Simulation summary

Sn(In) in rhombohedral GaInS₃ (R3c) (1-in-6 replacement) was studied in DFT-PBE (remark: doubtful: the moment doesn't fit the electron count, so bands are partly filled on this k-mesh), where its total spin moment per cell equals 0.704 Bohr magnetons and its largest atomic spin magnetic moment equals 0.083 Bohr magnetons. C(N) (site 3 of 3) in γ-triphosphorus pentanitride (Imm2) (1-in-20 replacement) was studied in DFT-PBEsol, where its total spin moment per cell equals 0.999 Bohr magnetons and its largest atomic spin magnetic moment equals 0.296 Bohr magnetons. Within DFT-PBEsol, neutral V(In) in trigonal indium arsenide (P3m1) (cell size N_atoms = 36) (remark: doubtful) is found to have a total spin moment per cell of 0.945 Bohr magnetons. P substituting for Te (next to 3 In) in InGaSeTe (P3m1) (12.5% P) was studied in DFT (LDA) (remark: doubtful), where its total spin moment per cell equals 0.239 Bohr magnetons and its largest atomic spin magnetic moment equals 0.012 Bohr magnetons. Within DFT (LDA), neutral V(Sb) (next to 2 Cd, 6 Na and 1 Sr) in orthorhombic CdNa₂Sb₂Sr (Pmc2₁) (cell size N_atoms = 24) (remark: doubtful) is found to have a total spin moment per cell of 0.265 Bohr magnetons and a largest atomic spin magnetic moment of 0.047 Bohr magnetons. Within DFT (LDA), Ca(Y) in M-yttrium tantalate (1-in-4 replacement) (remark: doubtful) is found to have a total spin moment per cell of 0.333 Bohr magnetons and a largest atomic spin magnetic moment of 0.035 Bohr magnetons. Within DFT (LDA), Ba substituting for Cs in CsKH2 (R-3m) (1 in 7) (remark: doubtful: a missing or small moment may come from starting with too little spin, or none) is found to have a total spin moment per cell of 0.000 Bohr magnetons and a largest atomic spin magnetic moment of 0.000 Bohr magnetons. Neutral V(Si) (site 2 of 4) in rhombohedral C₅PbSi₄ (R3m) (cell size N_atoms = 30) was studied in vdW-DF-C09 (remark: doubtful: the moment doesn't fit the electron count, so bands are partly filled on this k-mesh), where its total spin moment per cell equals 1.103 Bohr magnetons and its largest atomic spin magnetic moment equals 0.463 Bohr magnetons. Ag(Cd) in orthorhombic CdMgO₄Zn₂ (Amm2) (25% Ag doping) was studied in r2SCAN+D3(BJ)-ATM, where its total spin moment per cell equals 1 Bohr magnetons and its largest atomic spin magnetic moment equals 0.303 Bohr magnetons. Within PBE+D3(BJ), Br(Se) (site 3 of 3) in trigonal Ga₃InSe₃Te (P3m1) (1-in-12 replacement) (remark: doubtful: the moment doesn't fit the electron count, so bands are partly filled on this k-mesh) is found to have a total spin moment per cell of 0.556 Bohr magnetons and a largest atomic spin magnetic moment of 0.050 Bohr magnetons. Sb substituting for Te in a sheet of MoTe2 (12.5% Sb) was studied in SCAN (remark: doubtful: the moment doesn't fit the electron count, so bands are partly filled on this k-mesh), where its total spin moment per cell equals 0.750 Bohr magnetons and its largest atomic spin magnetic moment equals 0.148 Bohr magnetons. Within DFT-PBE, In(Si) (site 3 of 3) in monoclinic Ge₂N₈Si₃Sn (Pm) (11.1% In doping) (remark: doubtful: the moment doesn't fit the electron count, so bands are partly filled on this k-mesh) is found to have a total spin moment per cell of 0.591 Bohr magnetons and a largest atomic spin magnetic moment of 0.207 Bohr magnetons. Neutral V(N) (site 1 of 2) in β-germanium nitride (P6₃/m) (cell size N_atoms = 42) was studied in DFT-PBEsol, where its total spin moment per cell equals 0.921 Bohr magnetons and its largest atomic spin magnetic moment equals 0.149 Bohr magnetons. Within DFT-PBE, a neutral Sb vacancy in In2AlAs2Sb (Imm2) (30-atom cell) (remark: doubtful: the moment doesn't fit the electron count, so bands are partly filled on this k-mesh) is found to have a total spin moment per cell of 0.580 Bohr magnetons and a largest atomic spin magnetic moment of 0.028 Bohr magnetons. Within DFT-r2SCAN, a vanadium substitutional on W in tetragonal ordered W₀.₅Mo₀.₅O₃ (P4mm) (1-in-4 replacement) (remark: doubtful: the cell's symmetry or starting geometry may have kept it from a lower structure) is found to have a total spin moment per cell of 0.111 Bohr magnetons and a largest atomic spin magnetic moment of 0.014 Bohr magnetons. Within DFT-r2SCAN, neutral V(Sn) in rhombohedral KO₃RbSn₂ (R3̄m) (cell size N_atoms = 28) (remark: doubtful: the moment doesn't fit the electron count, so bands are partly filled on this k-mesh) is found to have a total spin moment per cell of 1.05 Bohr magnetons and a largest atomic spin magnetic moment of 0.074 Bohr magnetons. Within optB88-vdW, W(Ta) in rhombohedral Li₂NbO₆Ta (R3̄) (1-in-4 replacement) (remark: doubtful) is found to have a total spin moment per cell of 0.218 Bohr magnetons and a largest atomic spin magnetic moment of 0.055 Bohr magnetons. W(Ta) (7-fold site) in orthorhombic ordered Ta₁.₅Nb₀.₅O₅ (Pmm2) (1-in-6 replacement) was studied in DFT-PBE (remark: doubtful), where its total spin moment per cell equals 0.332 Bohr magnetons and its largest atomic spin magnetic moment equals 0.115 Bohr magnetons. Within DFT-PBEsol, neutral V(Zn) (site 1 of 3) in monoclinic CdO₈Sn₂Zn₃ (Pm) (cell size N_atoms = 28) is found to have a total spin moment per cell of 0.000 Bohr magnetons and a largest atomic spin magnetic moment of 0.090 Bohr magnetons. Neutral Zn(Sn) in rhombohedral zinc tin nitride (R3m) (cell size N_atoms = 28) was studied in DFT-PBE (remark: doubtful), where its total spin moment per cell equals 0.168 Bohr magnetons and its largest atomic spin magnetic moment equals 0.039 Bohr magnetons. Ag(Cd) in thiogallate-type cadmium aluminum selenide (1-in-5 replacement) was studied in DFT-r2SCAN, where its total spin moment per cell equals 0.960 Bohr magnetons and its largest atomic spin magnetic moment equals 0.159 Bohr magnetons. Within PBE+D3, S(N) (site 2 of 4) in α-silicon nitride (1-in-16 replacement) (remark: doubtful: the moment doesn't fit the electron count, so bands are partly filled on this k-mesh) is found to have a total spin moment per cell of 0.888 Bohr magnetons and a largest atomic spin magnetic moment of 0.037 Bohr magnetons. Neutral V(O) (next to 2 Mg and 4 Ni) in monoclinic MgNiO₂ (C2/m) (cell size N_atoms = 24) was studied in vdW-DF2, where its total spin moment per cell equals 10 Bohr magnetons and its largest atomic spin magnetic moment equals 1.549 Bohr magnetons. Within DFT-r2SCAN, a neutral Mg vacancy in antifluorite Mg2Ge (Fm-3m) (24-atom cell) (remark: doubtful) is found to have a total spin moment per cell of 0.290 Bohr magnetons and a largest atomic spin magnetic moment of 0.025 Bohr magnetons. Neutral V(Te) (site 2 of 4) in a sheet of AsBrSb₄Te₄ (cell size N_atoms = 20) was studied in DFT-r2SCAN (remark: doubtful), where its total spin moment per cell equals 0.176 Bohr magnetons and its largest atomic spin magnetic moment equals 0.049 Bohr magnetons. Within revPBE+D3(BJ), Sb(Se) (site 2 of 2) in tetragonal ordered SrSe₀.₅S₀.₅ (P4/nmm) (12.5% Sb doping) (remark: doubtful: the moment doesn't fit the electron count, so bands are partly filled on this k-mesh) is found to have a total spin moment per cell of 0.555 Bohr magnetons and a largest atomic spin magnetic moment of 0.430 Bohr magnetons. Neutral V(In) (next to 1 N) in rhombohedral AsIn₄NP₂ (R3m) (cell size N_atoms = 32) was studied in DFT-PBEsol (remark: doubtful), where its total spin moment per cell equals 0.973 Bohr magnetons. Ti substituting for Bi in Li2NbBiO6 (R3) (1 in 4) was studied in DFT-r2SCAN (remark: doubtful), where its total spin moment per cell equals 1 Bohr magnetons. N(S) (site 1 of 3) in trigonal S₃SeSnTi (P3m1) (biaxial ε_∥ = +1.6% on (0001), doping level 1/12) was studied in PBE+D3(BJ) (remark: doubtful), where its total spin moment per cell equals 0.312 Bohr magnetons and its largest atomic spin magnetic moment equals 0.181 Bohr magnetons. Within DFT-r2SCAN, Sb(Si) in rhombohedral Mg₂O₆SiSn (R3) (1-in-4 replacement) is found to have a total spin moment per cell of 1 Bohr magnetons and a largest atomic spin magnetic moment of 0.145 Bohr magnetons. Within DFT (LDA), Al substituting for Pb in Sn3PbSe4 (Pm-3m) (1 in 4) (remark: doubtful: the moment doesn't fit the electron count, so bands are partly filled on this k-mesh) is found to have a total spin moment per cell of 0.749 Bohr magnetons and a largest atomic spin magnetic moment of 0.209 Bohr magnetons. Neutral V(Sc) (site 2 of 2) in tetragonal N₅Sc₃Y₂ (I4/mmm) (cell size N_atoms = 50) was studied in DFT-PBE, where its total spin moment per cell equals 0.915 Bohr magnetons and its largest atomic spin magnetic moment equals 0.139 Bohr magnetons.